First-principles data

When LiHfRhSn [F$\bar{4}$3m] is calculated with RPA@r2SCAN (remark: doubtful: it includes the strain energy of another functional's geometry), the formation energy is -0.8 eV atom⁻¹.
When Na$_{2}$ZnSiTe$_{4}$ [I$\bar{4}$] is calculated with HSE06, the mass per unit volume is 4.055 g/cm^3, the average nearest-neighbor distance is 2.686 angstrom, the a-axis lattice constant is 7.110 angstrom, the c-axis lattice parameter is 10.53 angstrom and the ⟨d⟩ from the Si site to its 4 NNs is 2.512 angstrom.
We ran HSEsol on Co$_{5}$Ni [Cmmm] and found that its computed E$_{gap}$ is 0.0 eV.
When V$_{5}$Ru$_{4}$Co [P4/mmm] (-2.25% biaxial strain in the (001) plane) is calculated with PET-OMat-S (machine-learned potential), the strain-induced change in total energy is 7.994 meV atom⁻¹ and the average in-plane stress (tensile positive) is -4.161 GPa.
When Hf$_{4}$FeCuP$_{2}$ [Pm] is calculated with PET-OMat-S (machine-learned potential), the formation energy is -0.8 eV atom⁻¹.
We ran r2SCAN on Y$_{6}$FeBi$_{2}$ [P$\bar{6}$2m] and found that its average volume per atom is 28 Å^3/atom.
We ran HISS+SOC on CHN$_{5}$O$_{3}$ [Cc] and found that its computed E$_{gap}$ is 5.2 eV.
We ran HSE06+D3(BJ) on C$_{14}$H$_{8}$AuP$_{6}$O$_{2}$ [P$\bar{1}$] (at 3 GPa) and found that its electronic density of states near the Fermi level (within about 0.4 eV) is 0.069 states/eV per atom.
We ran PBEsol on TiNbMo2N4 [P-3m1] (on the lattice of HfNbMo2N4) (remark: doubtful: the average over energy may be far from the value at the Fermi level itself, and can even change the other way) and found that its electronic density of states near the Fermi level (within about 0.4 eV) is 0.555 states/eV per atom.
When SrGaSiH [P3m1] (-1.2% biaxial strain in the (10-10) plane) is calculated with HSE06, the CBM effective mass is 0.27 m0.
We ran r2SCAN on FeGa$_{4}$ [P4/mmm] (remark: doubtful) and found that its average volume per atom is 17 Å^3/atom.
When SiGe [P$\bar{6}$m2] is calculated with GW (G0W0 from r2SCAN), the computed E$_{gap}$ is 1.0 eV. In experiments on Si0.5Ge0.5 (alloy, amorphous), the optical gap is 1.43 eV (film, hydrogenated a-Si,Ge:H, about 50 at.% Ge, magnetron sputtered, Tauc plot).